* NiIBr, isolated sheet: HSEsol maximum site-projected spin moment 1.490 μ_B
* Gd-La-Pd compound GdLaPd<sub>4</sub> (F-43m), +2% biaxial strain in (001), no Poisson relaxation: PBEsol maximum site-projected spin moment 6.763 μ_B, strain energy 11.88 meV atom⁻¹, half-trace of the in-plane stress tensor (compression negative) 4.895 GPa
* CoVP<sub>2</sub>S<sub>6</sub> (C2): r2SCAN+rVV10 maximum site-projected spin moment 2.174 μ_B
* vanadium copper boride (V<sub>6</sub>Cu<sub>6</sub>B) (Fd-3m): PBE maximum site-projected spin moment 0.000 μ_B
* ordered Na<sub>0.5</sub>Li<sub>1.5</sub>MnF<sub>6</sub> (P-3): PBE+U maximum site-projected spin moment 2.970 μ_B
* iron nitride (Fe<sub>3</sub>N<sub>4</sub>) (Fd-3m), in the Fe<sub>3</sub>O<sub>4</sub> lattice: PBE+U maximum site-projected spin moment 3.723 μ_B
* PtNiSi3 (Pnma): PBE maximum site-projected spin moment 0.000 μ_B
* Li-Ni-Cd-Bi compound Li<sub>2</sub>Ni<sub>11</sub>CdBi<sub>7</sub> (Pm): PBE maximum site-projected spin moment 0.000 μ_B